Q: What does HSE06 on r2SCAN geometries give for a Zn atom (neighbours O at 1.97, 1.97, 2.07 and 2.14 Å; H at 1.70 Å; nearest metal Zn at 2.87 Å; 1.7 Å from the defect) at interstitial H (charge 0; as H on metal; nearest metals Zn at 1.7 Å, Zn at 1.8 Å, Ga at 2.9 Å, Zn at 3.4 Å and Zn at 3.5 Å) in a-InGaZnO4 cooled at a rate of 3 × 10¹² K/s (remark: a learned potential made the glass; the isotropic part lacks core polarization; this form is never the stable one in HSE06)?
A: The isotropic ⁶⁷Zn hyperfine coupling is -52.7 MHz, the principal ⁶⁷Zn hyperfine value (smallest in size) is -34.3 MHz, the principal ⁶⁷Zn hyperfine value (middle in size) is -53.5 MHz and the principal ⁶⁷Zn hyperfine value (largest in size) is -70.5 MHz.

Q: What does LAK on r2SCAN geometries give for the metal with the most spin at an O vacancy (charge +1) in amorphous In-Ga-Zn oxide (In:Ga:Zn = 1:3:6) (remark: not checked against measurements; a learned potential made the glass; the isotropic part lacks core polarization; such forms are almost never the stable ones; some sites may ionize in a larger cell)?
A: The isotropic ⁶⁷Zn hyperfine coupling (mean over 10 sites where that is Zn) is 314 MHz, the isotropic ⁶⁷Zn hyperfine coupling (lowest of 10 sites where that is Zn) is 162 MHz, the isotropic ⁶⁷Zn hyperfine coupling (highest of 10 sites where that is Zn) is 503 MHz, the scatter (1σ) of the isotropic ⁶⁷Zn hyperfine coupling (over 10 sites where that is Zn) is 115 MHz, the isotropic ⁶⁹Ga hyperfine coupling (mean over 24 sites where that is Ga) is 1735 MHz and the isotropic ⁶⁹Ga hyperfine coupling (lowest of 24 sites where that is Ga) is 542 MHz.

Task: estimate the LAK on r2SCAN geometries result for a Zn atom (neighbours O at 1.90, 1.92, 1.94 and 2.05 Å; nearest metal Zn at 3.01 Å; 5.85 Å from the defect) at interstitial H (charge 0; as H on metal; nearest metals Zn at 1.7 Å, In at 1.8 Å, Zn at 2.7 Å, Ga at 3.3 Å and In at 3.4 Å) in a-InGaZnO (In:Ga:Zn = 1:1:2) (remark: a learned potential made the glass; the structure isn't a minimum in HSE06; the isotropic part lacks core polarization; this form is never the stable one in HSE06).
Answer: isotropic ⁶⁷Zn hyperfine coupling -16.1 MHz, principal ⁶⁷Zn hyperfine value (smallest in size) -9.1 MHz, principal ⁶⁷Zn hyperfine value (middle in size) -16.9 MHz and principal ⁶⁷Zn hyperfine value (largest in size) -22.2 MHz

Task: estimate the LAK on r2SCAN geometries result for a Zn atom (neighbours O at 1.92, 1.95, 2.01 and 2.10 Å; H at 1.74 Å; nearest metal Zn at 2.64 Å; 1.74 Å from the defect) at interstitial H (charge 0; as H on metal; nearest metals Zn at 1.6 Å, Zn at 1.7 Å, Zn at 1.9 Å, Zn at 3.2 Å and Zn at 3.2 Å) in a-InGaZnO (In:Ga:Zn = 2:1:3) (remark: a learned potential made the glass; the structure isn't a minimum in HSE06; the isotropic part lacks core polarization; this form is never the stable one in HSE06).
Answer: isotropic ⁶⁷Zn hyperfine coupling -43.0 MHz, principal ⁶⁷Zn hyperfine value (smallest in size) -34.7 MHz, principal ⁶⁷Zn hyperfine value (middle in size) -34.9 MHz and principal ⁶⁷Zn hyperfine value (largest in size) -59.4 MHz

Q: What does HSE06 on r2SCAN geometries give for the metal with the most spin at interstitial H (charge 0; with a neutral H atom or a hole on O) in gallium zinc oxide (amorphous, 1 Ga per 2 Zn) (remark: not checked against measurements; a learned potential made the glass; the isotropic part lacks core polarization; such forms are almost never the stable ones; some sites aren't minima in HSE06; some sites ionize in HSE06)?
A: The isotropic ⁶⁷Zn hyperfine coupling (mean over 8 sites where that is Zn) is -38.0 MHz, the isotropic ⁶⁷Zn hyperfine coupling (lowest of 8 sites where that is Zn) is -65.0 MHz, the isotropic ⁶⁷Zn hyperfine coupling (highest of 8 sites where that is Zn) is 34.0 MHz and the scatter (1σ) of the isotropic ⁶⁷Zn hyperfine coupling (over 8 sites where that is Zn) is 32 MHz.

Q: What does LAK on r2SCAN geometries give for a Zn atom (neighbours O at 1.91, 1.94 and 2.04 Å; nearest metal Ga at 3.01 Å; 1.86 Å from the defect) at an O vacancy (charge +1; the missing O was bonded to 1 In, 1 Ga and 1 Zn; nearest metals Ga at 1.8 Å, Zn at 1.9 Å, In at 2.4 Å, Zn at 3.3 Å and Zn at 3.4 Å) in a-InGaZnO (In:Ga:Zn = 2:1:2) (remark: not checked against measurements; a learned potential made the glass; the isotropic part lacks core polarization; this form is never the stable one in HSE06)?
A: The isotropic ⁶⁷Zn hyperfine coupling is 186 MHz, the principal ⁶⁷Zn hyperfine value (smallest in size) is 175 MHz, the principal ⁶⁷Zn hyperfine value (middle in size) is 178 MHz and the principal ⁶⁷Zn hyperfine value (largest in size) is 206 MHz.

Task: estimate the LAK on r2SCAN geometries result for a Zn atom (neighbours O at 1.84, 1.89 and 2.13 Å; nearest metal Ga at 2.72 Å; 2.14 Å from the defect) at an O vacancy holding one H (charge 0; as H on metal; the missing O was bonded to 2 Ga and 2 Zn; nearest metals Ga at 1.6 Å, Ga at 1.7 Å, Zn at 2.1 Å, Zn at 2.4 Å and Zn at 2.9 Å) in gallium zinc oxide (amorphous, 1 Ga per 1 Zn) (remark: not checked against measurements; a learned potential made the glass; the isotropic part lacks core polarization; this form is never the stable one in HSE06).
Answer: isotropic ⁶⁷Zn hyperfine coupling 96.0 MHz, principal ⁶⁷Zn hyperfine value (smallest in size) 86.0 MHz, principal ⁶⁷Zn hyperfine value (middle in size) 89.0 MHz and principal ⁶⁷Zn hyperfine value (largest in size) 114 MHz

Q: What does HSE06 on r2SCAN geometries give for the metal with the most spin at an O vacancy (charge +1) in indium zinc oxide (amorphous, 1 In per 2 Zn) (remark: not checked against measurements; a learned potential made the glass; the isotropic part lacks core polarization; such forms are almost never the stable ones; most sites may ionize in a larger cell)?
A: The isotropic ⁶⁷Zn hyperfine coupling (mean over 5 sites where that is Zn) is 184 MHz, the isotropic ⁶⁷Zn hyperfine coupling (lowest of 5 sites where that is Zn) is 113 MHz, the isotropic ⁶⁷Zn hyperfine coupling (highest of 5 sites where that is Zn) is 310 MHz and the scatter (1σ) of the isotropic ⁶⁷Zn hyperfine coupling (over 5 sites where that is Zn) is 80 MHz.

Q: What does LAK on r2SCAN geometries give for a Zn atom (neighbours O at 1.89, 1.90, 1.97 and 2.08 Å; nearest metal Ga at 2.80 Å; 2.67 Å from the defect) at interstitial H (charge 0; as H on metal; nearest metals Zn at 1.9 Å, Zn at 2.5 Å, Ga at 2.5 Å, Zn at 2.7 Å and Ga at 3.0 Å) in a-InGaZnO (In:Ga:Zn = 1:3:2) (remark: a learned potential made the glass; the structure isn't a minimum in HSE06; the isotropic part lacks core polarization; this form is never the stable one in HSE06)?
A: The isotropic ⁶⁷Zn hyperfine coupling is -6.5 MHz, the principal ⁶⁷Zn hyperfine value (smallest in size) is -6.0 MHz, the principal ⁶⁷Zn hyperfine value (middle in size) is -6.0 MHz and the principal ⁶⁷Zn hyperfine value (largest in size) is -7.4 MHz.

Task: estimate the HSE06 on r2SCAN geometries result for a Zn atom (neighbours O at 1.94, 1.99, 2.01 and 2.09 Å; H at 2.18 Å; nearest metal Zn at 2.69 Å; 2.18 Å from the defect) at interstitial H (charge 0; as H on metal; nearest metals Zn at 1.9 Å, Zn at 2.2 Å, Zn at 2.7 Å, Zn at 2.7 Å and Zn at 2.9 Å) in indium zinc oxide (amorphous, 1 In per 3 Zn) (remark: a learned potential made the glass; the isotropic part lacks core polarization; this form is never the stable one in HSE06).
Answer: isotropic ⁶⁷Zn hyperfine coupling -24.7 MHz, principal ⁶⁷Zn hyperfine value (smallest in size) -22.6 MHz, principal ⁶⁷Zn hyperfine value (middle in size) -24.6 MHz and principal ⁶⁷Zn hyperfine value (largest in size) -27.0 MHz

Task: estimate the LAK on r2SCAN geometries result for a Zn atom (neighbours O at 1.78, 1.81 and 2.46 Å; nearest metal Zn at 2.83 Å; 2.32 Å from the defect) at an O vacancy (charge +1; the missing O was bonded to 1 Ga and 2 Zn; nearest metals Ga at 1.7 Å, Zn at 1.9 Å, Zn at 2.3 Å, Zn at 3.3 Å and Zn at 3.6 Å) in gallium zinc oxide (amorphous, 1 Ga per 5 Zn) (remark: not checked against measurements; a learned potential made the glass; the structure isn't a minimum in HSE06; the isotropic part lacks core polarization; this form is never the stable one in HSE06).
Answer: isotropic ⁶⁷Zn hyperfine coupling -21.5 MHz, principal ⁶⁷Zn hyperfine value (smallest in size) -19.5 MHz, principal ⁶⁷Zn hyperfine value (middle in size) -20.3 MHz and principal ⁶⁷Zn hyperfine value (largest in size) -24.6 MHz

Task: estimate the DFT (r2SCAN) result for a Zn atom (neighbours O at 1.97, 1.99, 2.00 and 2.02 Å; nearest metal Zn at 2.80 Å; 4.6 Å from the defect) at an O vacancy (charge +1; the missing O was bonded to 1 Ga and 2 Zn; nearest metals Ga at 1.7 Å, Zn at 1.9 Å, Zn at 2.8 Å, Ga at 3.3 Å and Zn at 3.4 Å) in a-InGaZnO (In:Ga:Zn = 1:1:4) (remark: not checked against measurements; a learned potential made the glass; the isotropic part lacks core polarization; this form is never the stable one in HSE06).
Answer: isotropic ⁶⁷Zn hyperfine coupling 5.5 MHz, principal ⁶⁷Zn hyperfine value (smallest in size) 5.0 MHz, principal ⁶⁷Zn hyperfine value (middle in size) 5.2 MHz and principal ⁶⁷Zn hyperfine value (largest in size) 6.1 MHz